{"formula": "CrRh", "sg": "Pmma", "xc": "WC", "density of states within about 0.2 eV of the Fermi level [states/eV per atom]": 1.016, "mean Fermi velocity [10⁵ m/s]": 3.461}
{"formula": "Ti3Mo5", "sg": "Imm2", "xc": "HISS", "density of states within about 0.2 eV of the Fermi level [states/eV per atom]": 0.760}
{"formula": "CoCuAl6", "sg": "P-6m2", "xc": "GGA-PBEsol", "remark": "doubtful", "density of states within about 0.2 eV of the Fermi level [states/eV per atom]": 0.377}
{"formula": "Zr6Al2PN", "sg": "C2/m", "xc": "GGA-PBEsol", "density of states within about 0.2 eV of the Fermi level [states/eV per atom]": 0.597}